At the OFR2 level, orthorhombic Mg3PbSSe3 [Pmm2, no. 25] (remark: doubtful) shows a hole mass (harmonic mean over directions) of 0.589 m_e. According to DFT (PBEsol), orthorhombic CdMgO6Zn4 [Pmm2, no. 25] has a lowest optical phonon at the zone centre (negative if imaginary) of 52.30 cm⁻¹. According to WC, tetragonal F4Rb2V [I4/mmm, no. 139] (+0.5% biaxial strain in the (001) plane) has a largest spin moment on one atom of 2.679 μB. According to PET-OMAD-S (machine-learned potential), cubic MoNb [Fd-3m, no. 227] (remark: without LO-TO splitting) has a highest zone-center phonon of 249 cm⁻¹. According to HISS, orthorhombic Mo4NbTa [Cmmm, no. 65] (+4.5% shear strain between [100] and [001]) has a density of states within about 0.2 eV of the Fermi level of 0.324 states/eV per atom, an energy relative to the unstrained cell of 16.92 meV/atom and a shear stress of 7.518 GPa. According to hybrid DFT (HSE06), IrN2 [P21/c] (+1.5% uniaxial strain along [100]) has a volume of 9.1 Å³ per atom. At the DFT (r2SCAN) level, stannite Cu2HgSe4Sn (+3% shear strain between [001] and [110]) shows a calculated band gap of 0.00 eV. In the lab, unstrained Cu2HgSe4Sn (tetragonal, I-42m) shows a band gap of 0.17 eV. At the DFT (PBEsol) level, monoclinic Al6Y2Zn [C2/m, no. 12] (remark: doubtful: it relaxed to a cell whose proportions differ from the given one's by over 8%) shows a formation energy of -0.39 eV per atom.